{"formula": "solid Ba(C14H23)2(thf) (C14H23 has SMILES CC(C)c1cc(C(C)C)c(C(C)C)[cH-]1)", "case": "molecular crystal, space group C2/c, 2 formula units per primitive cell, hypothetical packing copied from the Sr analogue", "xc": "r²SCAN+rVV10//rev-vdW-DF2", "remark": "the same calculation in rev-vdW-DF2 missed its lab check on differences between like compounds", "ΔH_sub(298 K) [kJ mol⁻¹]": 186.9}
{"formula": "bare (110)-oriented RuAl surface", "case": "ordered monolayer of the sulfonic acid C10H5F17O3S (R-SO3H → RSO3* + ½ H2, R = 1H,1H,2H,2H-perfluorodecyl), 2.28 molecules per nm², 2 per cell", "xc": "optB88-vdW on rev-vdW-DF2 geometries", "remark": "not checked against measurements; r2SCAN+rVV10's magnetism here may be an artefact", "per-molecule reaction energy ΔE_r (from the uncoated surface and gaseous reactant, ΔE_r < 0 favorable) [eV]": -2.76}